DFT results

The reaction Si-O + H2 → Si-H + H-O of one molecule with one Si-O bond in Al2SiO5 (amorphous) (at one 1.57 Å bond between the attacked Si (bonded to 4 O) and the leaving O (bonded to 1 Si and 1 Al, bond angle 121°), selected for its low transition state) was studied in rev-vdW-DF2 on r2SCAN+rVV10 geometries (remark: barely checked against measurements; a learned potential made the glass; other bonds change too; probably about 0.2 eV too low, to judge by coupled cluster on molecules; the search is unsure in glasses with a metal; the attacked bond doesn't fully break), where its ΔE‡ (relative to the separated gas molecule and glass) equals 1.71 eV and its activation energy Ea from the lowest-energy pre-reaction state at the bond equals 1.52 eV.

Within r2SCAN on r2SCAN+rVV10 geometries, the reaction Si-O + NH3 → Si-NH2 + H-O of one molecule with one Si-O bond in amorphous Zn2SiO4 (at one 1.63 Å bond picked for a low transition state, with the attacked Si bonded to 4 O, and the leaving O to 1 Si and 2 Zn at angles of 112° and 141° to the bond) (remark: barely checked against measurements; a learned potential made the glass; other bonds change too; probably about 0.2 eV too low, to judge by coupled cluster on molecules; the search is unsure in glasses with a metal; the attacked bond doesn't fully break; includes a lasting rearrangement of the glass) is found to have a ΔE‡ (relative to the separated gas molecule and glass) of 0.88 eV.

The reaction Ge-O + HBr → Ge-Br + H-O of one molecule with one Ge-O bond in GeO2 (amorphous) (scission of a representative 1.74 Å bond, with 4 O around the attacked germanium and 2 Ge subtending 127° at the leaving oxygen) was studied in r2SCAN+rVV10 (remark: barely checked against measurements; a learned potential made the glass; probably about 0.2 eV too low, to judge by coupled cluster on molecules; the attacked bond doesn't fully break; a higher saddle may lie on the way), where its ΔE‡ (relative to the separated gas molecule and glass) equals 0.61 eV and its activation energy Ea from the lowest-energy pre-reaction state at the bond equals 1.08 eV.

The reaction Si-Si + HCl → Si-Cl + H-Si of one molecule with one Si-Si bond in a-SiO_x with x = 1.75 (simulation cell: Si40O70) (minimum over the sampled bonds of this type) was studied in rev-vdW-DF2 on r2SCAN+rVV10 geometries (remark: barely checked against measurements; the glass is a bond-switching model; probably about 0.2 eV too low, to judge by coupled cluster on molecules), where its ΔE‡ (relative to the separated gas molecule and glass) equals 1.07 eV.

Within r2SCAN on r2SCAN+rVV10 geometries, the reaction As-Se + HCl → As-Cl + H-Se of one molecule with one As-Se bond in As2Se3 (amorphous) (scission of a representative 2.42 Å bond, with 3 Se around the attacked arsenic and 2 As subtending 100° at the leaving selenium) (remark: barely checked against measurements; a learned potential made the glass; probably about 0.2 eV too low, to judge by coupled cluster on molecules; a higher saddle may lie on the way) is found to have a ΔE‡ (relative to the separated gas molecule and glass) of 1.50 eV and an activation energy Ea from the lowest-energy pre-reaction state at the bond of 0.42 eV.

The reaction Si-O + HCl → Si-Cl + H-O of one molecule with one Si-O bond in BPSG with an atomic ratio B:P:Si = 3:2:14 (modeled as Si28B6P4O75) (single site chosen for a low-energy product: bond length 1.6 Å, Si under attack bound to 4 O, departing O bound to 1 B and 1 Si with a bond angle of 140°) was studied in PBE0-D3(BJ) on r2SCAN+rVV10 geometries (remark: barely checked against measurements; the glass is a bond-switching model; probably about 0.2 eV too low, to judge by coupled cluster on molecules), where its ΔE‡ (relative to the separated gas molecule and glass) equals 1.56 eV and its activation energy Ea from the lowest-energy pre-reaction state at the bond equals 1.94 eV.

The reaction Si-O + CH3OH → Si-OCH3 + H-O of one molecule with one Si-O bond in SiOCN glass (H atomic fraction 11%, model stoichiometry Si40O40N18C10H14) (for cleavage of one 1.63 Å bond selected for a low transition-state energy, where the attacked Si has 4 O neighbors and the departing O has 2 Si neighbors, with an Si–O–Si angle of 156°) was studied in rev-vdW-DF2 on r2SCAN+rVV10 geometries (remark: barely checked against measurements; the glass is a bond-switching model; probably about 0.2 eV too low, to judge by coupled cluster on molecules), where its ΔE‡ (relative to the separated gas molecule and glass) equals 0.17 eV and its activation energy Ea from the lowest-energy pre-reaction state at the bond equals 0.97 eV.

The reaction O-H* + In(NMe2)3 → O-In(NMe2)2* + HNMe2 (first ligand exchange) on hydroxylated β-Ga2O3(010), with 5.8 terminal OH and 5.8 bridging OH per nm² (1.37 nm² cell) was studied in ωB97M-V//r2SCAN+rVV10 (remark: r2SCAN+rVV10 missed its lab check on barriers; a barrierless path may exist), where its apparent barrier referenced to separated reactants equals -1.71 eV and its barrier for the back reaction of the adsorbed products equals 0.03 eV.

Within RPBE//r2SCAN+rVV10, the etch step (*N)2SiF2 + HF(g) + HF(g) → (*N)SiF3 + *NH + HF(g) (HF breaking the Si-N back bond, with a second HF as the proton's relay; once the site has reacted with 1 HF) on non-crystalline Si3N4 with surface concentrations [NH2] = 4.3 nm⁻² and [NH] = 4.3 nm⁻² (at the Si atom initially bonded to two F (1.59, 1.61 Å) and two N (1.73, 1.75 Å), 1.73 Å bond cleaved, 1.16 nm² surface cell) (remark: r2SCAN+rVV10 missed its lab check on barriers; a higher saddle may lie on the way; its edge-sharing tetrahedra may be unusually reactive; one patch of a glass that a learned potential made; one site of one small amorphous model; the surface is metastable, as it has a lower form) is found to have a ΔE‡ measured from the separated reactants of 0.70 eV and a transition-state energy relative to the adsorbed products of 0.74 eV.

Within r2SCAN+rVV10, the reaction Ge-Ge + H2 → Ge-H + H-Ge of one molecule with one Ge-Ge bond in amorphous GeSe (at one 2.55 Å bond picked as typical, with the attacked Ge bonded to 2 Se and 2 Ge, and the leaving Ge to 3 Se and 1 Ge at angles of 105°, 115° and 132° to the bond) (remark: barely checked against measurements; a learned potential made the glass; other bonds change too; probably about 0.2 eV too low, to judge by coupled cluster on molecules; includes a lasting rearrangement of the glass; a higher saddle may lie on the way) is found to have a ΔE‡ (relative to the separated gas molecule and glass) of 1.58 eV.

Within rev-vdW-DF2 on r2SCAN+rVV10 geometries, the reaction Si-CH3 + HBr → Si-Br + CH4 of one molecule with one Si-CH3 bond in Si27C18O45H54 model of porous organosilicate glass (SiCOH) with two methyls for every three silicon atoms (attack on Si bonded to 3 O and 1 C, cleaving one 1.84 Å bond to C that carries 3 H and 1 Si, at 111°, 111° and 112° to that bond, site chosen for low TS energy) (remark: barely checked against measurements; the glass is a bond-switching model; probably about 0.2 eV too low, to judge by coupled cluster on molecules) is found to have a ΔE‡ (relative to the separated gas molecule and glass) of 1.26 eV and an activation energy Ea from the lowest-energy pre-reaction state at the bond of 1.69 eV.

The reaction Zn-O + H2 → Zn-H + H-O of one molecule with one Zn-O bond in ZnSnO3 (amorphous) (averaged over 3 representative bonds) was studied in rev-vdW-DF2 on r2SCAN+rVV10 geometries (remark: barely checked against measurements; a learned potential made the glass; probably about 0.2 eV too low, to judge by coupled cluster on molecules; the search is unsure in glasses with a metal; reducing the cations instead may be far more favourable; at some sites the attacked bond doesn't fully break; a higher saddle may lie on the way; at some sites a higher saddle may lie on the way; at some sites the energy may include a settling of the glass), where its ΔE‡ (relative to the separated gas molecule and glass) equals 1.77 eV.

The reaction Ga-O + CH3OH → Ga-OCH3 + H-O of one molecule with one Ga-O bond in InGaZnO4 (amorphous) (at a 1.86 Å Ga–O bond taken as representative, attacked Ga coordinated to 5 O, leaving O to 2 Ga, 1 In and 1 Zn at angles of 91°, 100° and 158° to the bond) was studied in r2SCAN+rVV10 (remark: barely checked against measurements; a learned potential made the glass; other bonds change too; probably about 0.2 eV too low, to judge by coupled cluster on molecules; the search is unsure in glasses with a metal; the attacked bond doesn't fully break; includes a lasting rearrangement of the glass), where its ΔE‡ (relative to the separated gas molecule and glass) equals 2.66 eV.

Within r2SCAN on r2SCAN+rVV10 geometries, the reaction Si-O + NH3 → Si-NH2 + H-O of one molecule with one Si-O bond in low-density amorphous SiO2 (scission of a representative 1.61 Å bond, with 4 O around the attacked silicon and 2 Si subtending 146° at the leaving oxygen) (remark: barely checked against measurements; the glass is a bond-switching model; probably about 0.2 eV too low, to judge by coupled cluster on molecules) is found to have a ΔE‡ (relative to the separated gas molecule and glass) of 1.90 eV.

The reaction Si-H + H2S → Si-SH + H2 of one molecule with one Si-H bond in hydrogenated amorphous silicon carbide (a-SiC:H, 42 at.% H, Si40C44H60 cell) (averaged over 3 representative bonds) was studied in rev-vdW-DF2 on r2SCAN+rVV10 geometries (remark: barely checked against measurements; the glass is a bond-switching model; probably about 0.2 eV too low, to judge by coupled cluster on molecules), where its ΔE‡ (relative to the separated gas molecule and glass) equals 2.36 eV and its activation energy Ea from the lowest-energy pre-reaction state at the bond equals 2.16 eV.

The reaction Si-O + H2S → Si-SH + H-O of one molecule with one Si-O bond in HfSiO4 (amorphous) (scission of a representative 1.62 Å bond, with 4 O around the attacked silicon and 2 Si subtending 138° at the leaving oxygen) was studied in r2SCAN on r2SCAN+rVV10 geometries (remark: barely checked against measurements; a learned potential made the glass; probably about 0.2 eV too low, to judge by coupled cluster on molecules; the search is unsure in glasses with a metal), where its ΔE‡ (relative to the separated gas molecule and glass) equals 2.91 eV and its activation energy Ea from the lowest-energy pre-reaction state at the bond equals 2.52 eV.

The etch step (*Ge)2(*GeI)GeI + I(g) → (*Ge)2GeI2 + *GeI• (I• breaking the Ge-Ge dimer bond) on Ge(100)(2×1)-I, one I atop each dimer atom (1.28 nm² surface cell) was studied in HSE06-D3(BJ)//r2SCAN+rVV10 (remark: this method missed its lab check on barriers; a barrierless path may exist; its electronic state is in doubt; semilocal DFT tends to lower or remove radicals' barriers; without the halogen atom's spin-orbit coupling), where its energy of the TS referenced to the separated reactants equals 0.32 eV.

The reaction Si-O + HF → Si-F + H-O of one molecule with one Si-O bond in amorphous Y2Si2O7 (mean over 2 typical bonds) was studied in r2SCAN on r2SCAN+rVV10 geometries (remark: barely checked against measurements; a learned potential made the glass; probably about 0.2 eV too low, to judge by coupled cluster on molecules; the search is unsure in glasses with a metal; many such bonds gave no path; at some sites a higher saddle may lie on the way; at some sites the H passes by way of another atom), where its ΔE‡ (relative to the separated gas molecule and glass) equals 1.42 eV.

Within r2SCAN+rVV10, the reaction Se-Se + H2 → Se-H + H-Se of one molecule with one Se-Se bond in amorphous GeSe2 (at one 2.34 Å bond picked as typical, with the attacked Se bonded to 1 Se and 1 Ge, and the leaving Se to 1 Se and 1 Ge at an angle of 102° to the bond) (remark: barely checked against measurements; a learned potential made the glass; other bonds change too; probably about 0.2 eV too low, to judge by coupled cluster on molecules) is found to have a ΔE‡ (relative to the separated gas molecule and glass) of 1.94 eV and an activation energy Ea from the lowest-energy pre-reaction state at the bond of 1.83 eV.

Within r2SCAN+rVV10, the reaction B-N + HCl → B-Cl + H-N of one molecule with one B-N bond in amorphous sp²-bonded BN (at one 1.44 Å bond picked as typical, with the attacked B bonded to 3 N, and the leaving N to 3 B at angles of 110° and 119° to the bond) (remark: barely checked against measurements; the glass is a bond-switching model; probably about 0.2 eV too low, to judge by coupled cluster on molecules; the highest of 2 saddles; a higher saddle may lie on the way) is found to have a ΔE‡ (relative to the separated gas molecule and glass) of 2.12 eV and an activation energy Ea from the lowest-energy pre-reaction state at the bond of 1.84 eV.

Within rev-vdW-DF2 on r2SCAN+rVV10 geometries, the reaction Si-O + NH3 → Si-NH2 + H-O of one molecule with one Si-O bond in borosilicate glass (Si30B8O72 model, Si:B = 15:4) (averaged over 3 representative bonds) (remark: barely checked against measurements; the glass is a bond-switching model; probably about 0.2 eV too low, to judge by coupled cluster on molecules) is found to have a ΔE‡ (relative to the separated gas molecule and glass) of 1.44 eV.

The reaction La-O + NH3 → La-NH2 + H-O of one molecule with one La-O bond in amorphous La2Hf2O7 (at one 2.55 Å bond picked as typical, with the attacked La bonded to 8 O, and the leaving O to 1 Hf and 3 La at angles of 101°, 111° and 115° to the bond) was studied in PBE0-D3(BJ) on r2SCAN+rVV10 geometries (remark: barely checked against measurements; a learned potential made the glass; other bonds change too; probably about 0.2 eV too low, to judge by coupled cluster on molecules; the search is unsure in glasses with a metal; the attacked bond doesn't fully break; includes a lasting rearrangement of the glass; a higher saddle may lie on the way), where its ΔE‡ (relative to the separated gas molecule and glass) equals 1.51 eV.

Within PBE0-D3(BJ) on r2SCAN+rVV10 geometries, the reaction Si-CH3 + H2S → Si-SH + CH4 of one molecule with one Si-CH3 bond in amorphous carbon-doped silicon oxide (SiCOH) with a methyl/Si molar ratio of one third (represented by Si30C10O55H30) (averaged over 3 representative bonds) (remark: barely checked against measurements; the glass is a bond-switching model; probably about 0.2 eV too low, to judge by coupled cluster on molecules; at some sites the saddle has a second imaginary mode) is found to have a ΔE‡ (relative to the separated gas molecule and glass) of 2.38 eV and an activation energy Ea from the lowest-energy pre-reaction state at the bond of 2.81 eV.

Within HSE06-D3(BJ)//r2SCAN+rVV10, the reaction O-AlEt2* + O3 → O-AlEt(CH2CH2-OOOH)* (oxidant's insertion; following O-H* + AlEt3 → O-AlEt2* + C2H6; the grafted Al is bonded to one O and one OH of the surface) on hydroxylated α-Al2O3(0001) surface (15.3 bridging OH nm⁻²) (1.37 nm² surface cell) (remark: not checked against measurements; a barrierless path may exist; a lower path may exist; one determinant describes ozone poorly) is found to have an apparent barrier referenced to separated reactants of -0.05 eV and a barrier for the reverse reaction of 2.27 eV.

Within r2SCAN+rVV10, the reaction Si-O + H2S → Si-SH + H-O of one molecule with one Si-O bond in Si2N2O (amorphous) (for one 1.63 Å Si–O bond selected for low transition-state energy, attacked Si coordinated by 3 O and 1 N, leaving O by 2 Si, Si–O–Si angle 122°) (remark: barely checked against measurements; a learned potential made the glass; probably about 0.2 eV too low, to judge by coupled cluster on molecules; the attacked bond doesn't fully break) is found to have a ΔE‡ (relative to the separated gas molecule and glass) of 1.17 eV and an activation energy Ea from the lowest-energy pre-reaction state at the bond of 1.14 eV.

Within r2SCAN on r2SCAN+rVV10 geometries, the reaction Si-C + H2S → Si-SH + H-C of one molecule with one Si-C bond in amorphous Si42C10O64 cell representing H-free SiOC with 9 at.% C (for cleavage of one typical Si–C bond of length 1.89 Å, Si center bound to 2 O and 2 C, departing C bound to 4 Si, angles at C of 82°, 112° and 120° to the bond) (remark: barely checked against measurements; the glass is a bond-switching model; probably about 0.2 eV too low, to judge by coupled cluster on molecules) is found to have a ΔE‡ (relative to the separated gas molecule and glass) of 3.61 eV and an activation energy Ea from the lowest-energy pre-reaction state at the bond of 3.79 eV.

The reaction Ti-O + H2 → Ti-H + H-O of one molecule with one Ti-O bond in SrTiO3 (amorphous) (for one 1.98 Å Ti–O bond chosen for a low-energy transition state, attacked Ti bonded to 5 O, leaving O bonded to 3 Ti and 1 Sr at 96°, 107° and 156° to that bond) was studied in PBE0-D3(BJ) on r2SCAN+rVV10 geometries (remark: barely checked against measurements; a learned potential made the glass; other bonds change too; probably about 0.2 eV too low, to judge by coupled cluster on molecules; the search is unsure in glasses with a metal; reducing the cations instead may be far more favourable; the attacked bond doesn't fully break), where its ΔE‡ (relative to the separated gas molecule and glass) equals 0.62 eV.

Within PBE0-D3(BJ) on r2SCAN+rVV10 geometries, the reaction Si-O + H2 → Si-H + H-O of one molecule with one Si-O bond in La2Si2O7 (amorphous) (at a 1.61 Å scissile bond chosen as representative, where the attacked silicon has 4 O ligands and the leaving oxygen binds 1 Si and 2 La at 100° and 143° to the bond) (remark: barely checked against measurements; a learned potential made the glass; probably about 0.2 eV too low, to judge by coupled cluster on molecules; the search is unsure in glasses with a metal; the attacked bond doesn't fully break) is found to have a ΔE‡ (relative to the separated gas molecule and glass) of 2.39 eV.